Computed values

LaIrSbO (P4/nmm) was studied in HISS, where its density of states within about 0.4 eV of the Fermi energy equals 0.262 states/eV per atom.
Co substituting for Ni (next to 8 Ni and 4 V) in V4Ni5 (I4/mmm) (1 in 15) was studied in BEEF-vdW, where its density of states within about 0.4 eV of the Fermi energy equals 1.226 states/eV per atom.
Within HSE06 hybrid DFT, a neutral Cu vacancy (site 2 of 2) in Cu3AlS4 (I-42m) (40-atom cell) is found to have a density of states within about 0.4 eV of the Fermi energy of 0.535 states/eV per atom.
Within BLYP, a V_{La} (q = 0) center in cubic LaScAl2 intermetallic (Fm-3m) (32-atom supercell) is found to have a density of states within about 0.4 eV of the Fermi energy of 0.697 states/eV per atom.
Within r2SCAN meta-GGA, a Cr_{Ti} center in rock-salt titanium mononitride (Fm-3m) (1-in-16 replacement) is found to have a density of states within about 0.4 eV of the Fermi energy of 0.399 states/eV per atom, a spin polarization around the Fermi energy of 2.41 % and a largest atomic spin magnetic moment of 2.349 μB.
An Au_{Co} center (site 2 of 2) in orthorhombic dicobalt silicide (Pnma) (1-in-16 replacement) was studied in OFR2, where its density of states within about 0.4 eV of the Fermi energy equals 0.730 states/eV per atom, its spin polarization around the Fermi energy equals -19.09 %, its total spin magnetic moment of the cell equals 9.33 μB and its largest atomic spin magnetic moment equals 0.941 μB.
L1₂-ordered Pt3Ag was studied in r2SCAN+D3(BJ)+SOC, where its density of states within about 0.4 eV of the Fermi energy equals 0.853 states/eV per atom.
A Cl_{N} center in rock-salt hafnium mononitride (Fm-3m) (1-in-27 replacement) was studied in SCAN+rVV10, where its density of states within about 0.4 eV of the Fermi energy equals 0.311 states/eV per atom.
trigonal ordered HfSe1.25Te0.75 (P3m1) was studied in rev-vdW-DF2 (remark: doubtful: the average over energy may be far from the value at the Fermi level itself, and can even change the other way), where its density of states within about 0.4 eV of the Fermi energy equals 0.247 states/eV per atom.
A Cr_{Nb} center in 211 MAX phase Nb2AlC (1-in-16 replacement) was studied in HSE06 hybrid DFT, where its density of states within about 0.4 eV of the Fermi energy equals 0.301 states/eV per atom.
Within DFT (PBEsol), a Zn_{Ga} center in cubic scandium gallium nitride Sc6Ga2N (Fm-3m) (1-in-8 replacement) is found to have a density of states within about 0.4 eV of the Fermi energy of 0.802 states/eV per atom.
A Mg_{In} (q = 0) center in tetragonal Mg9In2Al intermetallic (P4/mmm) (48-atom supercell) was studied in r2SCAN+rVV10+SOC, where its density of states within about 0.4 eV of the Fermi energy equals 0.379 states/eV per atom.
Within r2SCAN+SOC, a Br_{S} center in cubic PtPS (P213) (1-in-16 replacement) is found to have a density of states within about 0.4 eV of the Fermi energy of 0.440 states/eV per atom.
A neutral P-on-As antisite in Ta5As2P3 (P-6m2) (30-atom cell) was studied in r2SCAN meta-GGA, where its density of states within about 0.4 eV of the Fermi energy equals 0.160 states/eV per atom.
Within HSE06 hybrid DFT, V substituting for Ti in γ-TiAl (P4/mmm) (1 in 16) is found to have a density of states within about 0.4 eV of the Fermi energy of 0.567 states/eV per atom.
Within DFT (PBEsol), Mn substituting for Mo in MoAl5 (P6322) (12.5% Mn) is found to have a density of states within about 0.4 eV of the Fermi energy of 0.223 states/eV per atom.
hexagonal Sc2Al intermetallic (P63/mmc) was studied in r2SCAN meta-GGA, where its density of states within about 0.4 eV of the Fermi energy equals 1.022 states/eV per atom.
Within DFT (PBEsol), Bi substituting for Sn in Ag6InSn (P-6m2) (1 in 6) is found to have a density of states within about 0.4 eV of the Fermi energy of 0.286 states/eV per atom.
A V_{C} (q = 0) center (next to 1 Hf, 3 Nb and 2 W) in triclinic hafnium niobium tungsten carbide HfNb4WC4 (P-1) (30-atom supercell) was studied in MS0, where its density of states within about 0.4 eV of the Fermi energy equals 0.376 states/eV per atom.
Within r2SCAN+rVV10, an O_{i} (q = 0) center in tetragonal Ca2La4As3N2 (I4/mmm) (33-atom supercell) is found to have a density of states within about 0.4 eV of the Fermi energy of 0.141 states/eV per atom.
Within r2SCAN meta-GGA, hexagonal scandium copper telluride Sc6CuTe2 (P-62m) is found to have a density of states within about 0.4 eV of the Fermi energy of 1.010 states/eV per atom.
Within DFT (PBEsol), a vanadium substitutional on W in hR24-tungsten triboride (V doping level: 12.5%) is found to have a density of states within about 0.4 eV of the Fermi energy of 0.097 states/eV per atom.
Within DFT-LDA, monoclinic yttrium silver silicide Y3Ag2Si4 (C2/m) is found to have a density of states within about 0.4 eV of the Fermi energy of 0.385 states/eV per atom.
Within r2SCAN meta-GGA, an Ag_{Ni} center (site 3 of 3) in orthorhombic calcium iridium nickel antimonide Ca2IrNi4Sb3 (C222) (1-in-12 replacement) is found to have a density of states within about 0.4 eV of the Fermi energy of 0.754 states/eV per atom.
Within DFT (PBEsol), a Ge_{Sn} (q = 0) center (site 2 of 2) in orthorhombic ordered Sn0.2Ge0.4Si0.4 (Imm2) (30-atom supercell) is found to have a density of states within about 0.4 eV of the Fermi energy of 0.058 states/eV per atom.
Within MS1, a V_{Sr} (q = 0) center in tetragonal SrAuZn2Sn intermetallic (I4mm) (25-atom supercell) is found to have a density of states within about 0.4 eV of the Fermi energy of 0.397 states/eV per atom.
rhombohedral CaPd4Ga2Al intermetallic (R-3m) was studied in DFT (PBEsol) (remark: doubtful), where its density of states within about 0.4 eV of the Fermi energy equals 0.353 states/eV per atom.
Within HISS, a Pd_{Al} (q = 0) center in tetragonal ordered PdIn0.75Al0.25 (P4/mmm) (32-atom supercell) is found to have a density of states within about 0.4 eV of the Fermi energy of 0.264 states/eV per atom.
Within r2SCAN meta-GGA, a Zn_{Al} center in cubic MnAl12 intermetallic (Im-3) (1-in-24 replacement) is found to have a density of states within about 0.4 eV of the Fermi energy of 0.293 states/eV per atom.
Fe4CoPt3 (C2/m) was studied in BEEF-vdW, where its density of states within about 0.4 eV of the Fermi energy equals 0.890 states/eV per atom, its spin polarization around the Fermi energy equals -56.62 % and its largest atomic spin magnetic moment equals 2.889 μB.
Within rSCAN, LaCdGa2Al4 (P4/mmm) is found to have a density of states within about 0.4 eV of the Fermi energy of 0.337 states/eV per atom.
An Al_{Ga} center (next to 6 Ga, 3 Nb and 3 V) in trigonal niobium vanadium gallium carbide Nb3VGa2C2 (P3m1) (1-in-8 replacement) was studied in r2SCAN meta-GGA, where its density of states within about 0.4 eV of the Fermi energy equals 0.437 states/eV per atom.